{"compound": "SnScSbTe4", "system": "2D sheet", "method": "GGA-PBE", "remark": "doubtful", "electron affinity [eV]": 3.86}
{"compound": "Sb2S3", "system": "2D sheet", "method": "r2SCAN+D4", "electron affinity [eV]": 4.65}